DFT results

When hexagonal BaHOBr [P6_3mc] (keeping the SrHOBr lattice) is calculated with r²SCAN, the calculated band gap is 5.37 eV.

We ran HSE on tetragonal Zn2GeSiP4 [I-4] and found that its calculated smallest direct gap is 2.094 eV.

When cubic Mg2AlNbO6 [Fm-3m] is calculated with GGA-PBEsol, the electron effective mass is 0.31 electron masses.

When rhombohedral lithium orthotellurate [R-3] is calculated with HSE, the calculated band gap is 5.41 eV.

We ran GGA-PBEsol on monoclinic CaPbGa2O5 [Cm] and found that its electron effective mass is 0.35 electron masses.

When Nb10FeCo [I4/mmm] is calculated with GGA-PBEsol, the density of states within about 0.4 eV of the Fermi level is 1.056 states/eV per atom, the spin polarisation near the Fermi level is 1.71 %, the highest zone-centre vibration of the computed cell is 243.7 cm⁻¹, the largest spin moment on one atom is 0.692 μB and the energy of mixing from Nb5Fe and Nb5Co in the P4/mmm structure is 3.434 meV/atom.

We ran AM05 on NiCu3 [I4/mmm] and found that its volume is 10.9 Å³ per atom.

We ran rSCAN on trigonal ordered Sn0.125Si0.375Ge0.5 [P3m1] (under an applied pressure of 1 GPa) and found that its density of states within about 0.2 eV of the Fermi level is 0.075 states/eV per atom.